{"formula": "ordered Ga0.5Al0.5N(11-20) surface", "sg": "R3m", "case": "6.3 Å film", "xc": "HSE06@PBE", "electron affinity [eV]": 3.47}
{"formula": "GaInCu2O4(10-10) surface", "sg": "P-3m1", "case": "8.2 Å film", "xc": "GGA-PBEsol", "electron affinity [eV]": 4.66}
{"formula": "arsenic(III) selenide", "sg": "C2/m", "case": "freestanding sheet, 4 layers", "xc": "PBE+D4", "electron affinity [eV]": 4.47}
{"formula": "ordered MoSe1.25S0.75", "sg": "Cm", "case": "freestanding sheet, 1 layer", "xc": "r²SCAN+rVV10", "remark": "doubtful", "electron affinity [eV]": 4.02}
{"formula": "β-plumbous oxide", "sg": "Pbcm", "case": "freestanding sheet, 1 layer", "xc": "r²SCAN+rVV10", "electron affinity [eV]": 1.92}
{"formula": "cadmium dichloride", "case": "Br_Cl center in a sheet, 1 in 24", "xc": "DFT-LDA", "electron affinity [eV]": 4.07}
{"formula": "In2SeS", "case": "Sb substituting for Se in a sheet, 11.1% Sb", "xc": "HSE06 hybrid DFT", "remark": "doubtful: the step to a band edge, which was taken from another method's bands, may not hold here", "electron affinity [eV]": 5.58}
{"formula": "silver monochloride(10-10) surface", "sg": "P6_3mc", "case": "10.9 Å film", "xc": "GGA-PBEsol", "electron affinity [eV]": 4.90, "expt.": "AgCl (Fm-3m): electron affinity = 3 eV"}